DD-PBE0 on HSE06 geometries run on m-HfO2, vanadium atom occupying a Hf lattice site, charge +2, spin 1/2, about C1 symmetry, nucleus: V with 6 O at 1.73 to 2.25 Å, part of the defect, 2.85 Å from the atom with the most spin (remark: a lower, rearranged state exists) finished: integrated spin magnetization in the atom's Voronoi volume = -0.019 electrons
r2SCAN+rVV10 run on amorphous SiO2 with 4.1 OH per nm², band of the twist of CH2 bonded to C and N (mixed with the rock of CH3 bonded to C; the lower in wavenumber of 2 such; one mode per cell) at the reacting site before the step O-H* + (O)2Hf(NEtMe)2* → (O)3Hf(NEtMe)* + HNEtMe (earlier: Hf(NEtMe)4 binds at O-H and loses NEtMe as HNEtMe, then the grafted group loses NEtMe as HNEtMe to another O-H), 1.5 nm² cell (remark: such values missed their lab check in r2SCAN+rVV10; one small patch, and a learned potential made the glass) finished: harmonic vibrational wavenumber ν̃ = 1290 cm-1